Calculated properties

| Crystal | Symmetry | Theory | Computed electronic band gap [eV] |
|---|---|---|---|
| NaMnBi | P4/nmm, tetragonal | r2SCAN+rVV10 | 0.75 |